Crystal & Space group & Case & Functional & Remark & E_surf [J/m^2] \\
\hline
tetragonal V₄CrMn₃(110) slab & P4/mmm & 10.1 Å film & SevenNet-0 (machine-learned potential) & - & 2.88 \\
hexagonal Cd₃SSeTe(101̄0) slab & P6₃mc & 3.8 Å film & r²SCAN & - & 0.26 \\
In2GaP2As & P-3m1 & (10-10) surface, 9.9 Å film & AM05 & doubtful: it includes the strain energy of another functional's geometry & 0.29 \\
CuBiS2 & R-3m & (11-20) surface, 8.3 Å film & r²SCAN & - & 0.22 \\
tetragonal LaIrRhSnP(100) slab & P4/nmm & 6.2 Å film & r2SCAN+SOC & - & 1.12 \\
tetragonal CaMnIrGe₂(100) slab & I4̄m2 & 8.0 Å film & r2SCAN+rVV10 & - & 1.57 \\
TaNbN & P21/m & (010) surface, 9.3 Å film & HSE12 & doubtful: it includes the strain energy of another functional's geometry & 2.94 \\
NiSeS & P213 & (001) surface, 14.2 Å film & HSE & doubtful: it includes the strain energy of another functional's geometry & -0.15 \\
tetragonal HfPd₄Au₄(001) slab & I4/mmm & 3.9 Å film & r²SCAN & - & 1.53 \\
TiPdAu2 & Pmmn & (001) surface, 9.9 Å film & DFT-LDA & doubtful: it includes the strain energy of another functional's geometry & 1.95 \\
tetragonal TaNbC₂(001) slab & I4₁/amd & 8.9 Å film & r2SCAN+SOC & doubtful: it includes the strain energy of another functional's geometry & 1.60 \\
tetragonal BaSrMg₂Bi₄(100) slab & I4mm & 6.9 Å film & MACE-MPA-0 (machine-learned potential) & - & 0.53 \\
trigonal NiPtBi₂(112̄0) slab & P3̄m1 & 4.3 Å film & MACE-MPA-0 (machine-learned potential) & - & 0.51 \\
tetragonal Au₂PdSn(100) slab & I4̄m2 & 6.1 Å film & r²SCAN & - & 0.92 \\
tetragonal Mn₃Au₄(110) slab & I4/mmm & 11.7 Å film & GAM & not the ground state; doubtful: it includes the strain energy of another functional's geometry & 0.67 \\
tetragonal La₄AgIn(110) slab & P4/mmm & 5.5 Å film & r2SCAN+D3(BJ)-ATM & - & 0.81 \\
trigonal ScPd₂In₂(0001) slab & P3̄m1 & 16.4 Å film & r²SCAN & - & 1.05 \\
hexagonal RhNiP(101̄0) slab & P6̄2m & 10.2 Å film & GGA-PBEsol & - & 1.81 \\
orthorhombic Pt₃Ni₇(110) slab & Pmm2 & 6.3 Å film & HISS & doubtful: it includes the strain energy of another functional's geometry & 1.27 \\
CsO & Cmce & (110) surface, 15.9 Å film & DFT-LDA & doubtful: it includes the strain energy of another functional's geometry & 0.30 \\
monoclinic Co₂AgCu₂Al₅(010) slab & Cm & 8.0 Å film & r²SCAN & - & 1.63 \\
Ti2CoNiSi2 & Pmc21 & (010) surface, 20.7 Å film & MACE-MPA-0 (machine-learned potential) & - & 2.57 \\
tetragonal MgIrZn₂(100) slab & I4̄m2 & 3.8 Å film & r²SCAN & - & 1.09 \\
rhombohedral Ca₂AuO₂Br(112̄0) slab & R3̄m & 7.5 Å film & WC & doubtful: it includes the strain energy of another functional's geometry & 0.81 \\
NiAs-type cobalt monoantimonide(112̄0) slab & - & 9.6 Å film & SevenNet-0 (machine-learned potential) & - & 1.19 \\
orthorhombic Ba₂SrS₃(100) slab & Immm & 11.0 Å film & PET-MAD-S 1.6 (machine-learned potential) & - & 0.81 \\
rhombohedral VFe₄AlSi₂(112̄0) slab & R3̄m & 9.8 Å film & PET-OMat-S (machine-learned potential) & - & 2.32 \\
tetragonal YSc₄Ir₅(101) slab & P4/mmm & 9.5 Å film & GGA-PBEsol & - & 2.43 \\
orthorhombic Hf₃RhCo₂(100) slab & Cmmm & 4.5 Å film & GGA-PBEsol & - & 1.71 \\
half-Heusler LiGaSi(110) slab & - & 10.3 Å film & r²SCAN & - & 1.12 \\
Ca5LaN4 & C2/m & (100) surface, 22.7 Å film & GGA-PBEsol & - & 0.59 \\
trigonal Y₃PS₂(112̄0) slab & P3̄m1 & 7.8 Å film & r²SCAN & - & 1.34 \\